DFT results

DFT-HSE06 predicts that O-vacancy defect in an a-Sn-Zn-O film composition of Sn:Zn = 2:1 (atomic) (site-averaged, EF at the CBM, relative to ½O2) (remark: a learned potential made the glass; not checked against measurements) has a formation energy at charge +2 of 2.38 eV. rev-vdW-DF2 predicts that CH2 adsorbed on Rh(111) precovered with 1.9 (Cp) per nm² (1.57 nm² cell) (remark: this method missed its lab check on clean surfaces) has an E_form using CH4 gas and H2 gas as references of 0.76 eV. rev-vdW-DF2 gives Al(CH3)I on Al-terminated ZrAl3(110) with the ZrAl₃-type (D0₂₃) structure (remark: this method missed its lab check; some starts fell apart, so it may be short-lived) an energy of formation from Al(s), CH4(g), HI(g) and H2(g) of -1.63 eV. DFT-HSE06 gives interstitial O near the interface of Hf0.5Zr0.5O2/SiO2 on Si(001) (0.3 Å into the amorphous Hf0.5Zr0.5O2 from interface 2, the first interface of SiO2 with Hf0.5Zr0.5O2, bonded to 1 Hf + 1 O + 1 Zr at charge 0, bonded to 1 Si + 1 Zr at charge -2, Fermi level at the VBM of Si, against O2 molecules) (remark: one site in one model; not checked against measurements) a formation energy of the defect with charge q = 0 of 1.29 eV. r2SCAN+rVV10//rev-vdW-DF2 gives an adsorbed N atom on the mixed Al–Co termination of CoAl(110) in the presence of preadsorbed I (3.3 atoms nm⁻²) (A = 0.91 nm²) (remark: the same calculation in rev-vdW-DF2 missed its lab check on clean surfaces; the slab's lower magnetic state isn't used) an E_form using NH3 gas and H2 gas as references of 0.15 eV and an adsorption energy penalty vs. the clean surface (positive = weaker binding) of 0.13 eV. r2SCAN+rVV10//rev-vdW-DF2 gives NH2NH(ad) on an Ir(111) slab preloaded with 1.9 C5H4Et groups per nm² (A = 1.61 nm²) (remark: the same calculation in rev-vdW-DF2 missed its lab check on clean surfaces) an E_form using NH3 gas and H2 gas as references of 0.83 eV. optB88-vdW//rev-vdW-DF2 predicts that surface-bound CCHCC on (210)-oriented HfSi (silicon termination, axial lengths b < c < a) (remark: the same calculation in rev-vdW-DF2 missed its lab check) has an E_form using CH4 gas and H2 gas as references of 5.86 eV. HISS gives a near-interface O vacancy at SiO2 on fully relaxed Si0.25Ge0.75(001) (5.4 Å from interface 1 on the amorphous SiO2 side, site bound to 2 Si, Fermi energy at the Si0.25Ge0.75 valence band edge, chemical potential from molecular O2) (remark: one site in one model; not checked against measurements) a formation energy of the defect with charge q = 0 of 6.09 eV. DFT-r2SCAN gives O interstitial near the HfO2–Si(001) interface (0.5 Å into the amorphous HfO2 from interface 1, the upper (001) face of Si against HfO2, bonded to 1 Hf + 2 Si at charge 0, bonded to 1 Hf + 1 Si at charge -2, Fermi level at the VBM of Si, against O2 molecules) (remark: one site in one model; includes a wider rearrangement of the stack; not converged with the cell's size; not checked against measurements) a formation energy of the defect with charge q = -2 of -1.82 eV. DFT-r2SCAN predicts that oxygen interstitial defect in a-In-Zn-O, In/Zn = 5/1 (at a site where it rests at charge 0 as a peroxide ion, with O bonded to Zn at 2.02 Å, Zn at 2.04 Å, In at 2.26 Å, and O bonded to In at 2.14 Å, In at 2.15 Å, Fermi level at the conduction band minimum, against ½O2) (remark: a learned potential made the glass; not checked against measurements, and a related check on crystals missed; one site in one model; in a larger cell the conduction band may take its electrons; includes a lasting rearrangement of the glass) has a formation energy at charge -2 of 0.20 eV. rev-vdW-DF2 gives NH2NH adsorbed on Ru(0001) precovered with 3.1 Me-amd per nm² (1.59 nm² cell, Me-amd: N,N'-dimethylacetamidinate) (remark: this method missed its lab check on clean surfaces) an E_form using NH3 gas and H2 gas as references of 0.94 eV. DD-PBE0 predicts that oxygen interstitial defect in a-Ga-Zn-O, Ga/Zn = 5/1 (at a site where it rests at charge 0 as a peroxide ion, with O bonded to Ga at 1.89 Å, and O bonded to Ga at 1.93 Å, Ga at 1.96 Å, Fermi level at the conduction band minimum, against ½O2) (remark: a learned potential made the glass; not checked against measurements, and a related check on crystals missed; a single hole may be bound too weakly; one site in one model; a lower form of another sort isn't counted) has a formation energy at charge -1 of -0.40 eV.